Calculated properties

Cl at the Σ3 (112)[1-10] symmetric tilt grain boundary in bcc Mo, substituting on the most compressed Mo site, one solute atom per 0.73 nm² / DFT (r2SCAN) (remark: this method missed its lab check) / segregation energy ΔE_seg from a bulk Mo substitutional site (negative if bound) -0.25 eV
S segregant at the Ti-terminated Mo(110)/TiN(111) coincidence interface, one solute atom per 0.98 nm², matched at 14:13 surface cells, rotated by 0.8°, TiN strained by 0.2% and -2.7% / DFT (r2SCAN) (remark: not checked against measurements; an idealized interface, with no sites tried inside the TiN) / minimum segregation energy over all sites, relative to a substitutional site in bulk Mo (negative if bound) -1.47 eV
P segregated to the coincidence interface between Mo(110) and Si-terminated 3C-SiC(111), substituting on the most open Mo site, one solute atom per 0.84 nm², matched at 6:5 surface cells, rotated by 19.5°, SiC strained by 2.3% and 0.2% / DFT (r2SCAN) (remark: not checked against measurements; an idealized interface, with no sites tried inside the SiC; the solute relaxes over 1 Å off that site) / segregation energy ΔE_seg from a bulk Mo substitutional site (negative if bound) -0.40 eV